Simulation summary

VMo7 (P4/mmm, tetragonal) | r2SCAN | energy of formation -0.06 eV per atom
C16H13ClINO (P-1, triclinic) | r2SCAN+rVV10 | field gradient Vzz (Cl) 35.5 ×10²¹ V/m² | field gradient's asymmetry (Cl) 0.11 | quadrupole coupling size (Cl) 70.1 MHz | highest NQR line (Cl) 35.1 MHz
GdMoO4Cl (C2/m) | HSE06 | calculated band gap 3.92 eV
LaPd2Sn2 (P4/nmm, tetragonal) | r2SCAN | plasma frequency 4.60 eV | rms Fermi velocity 5.83 ×10⁵ m/s | resistivity times mean free path 14.3 ×10⁻¹⁶ Ω m² | lowest plasma frequency 3.53 eV | highest plasma frequency 5.06 eV | resistivity times mean free path along best axis 11.9 ×10⁻¹⁶ Ω m²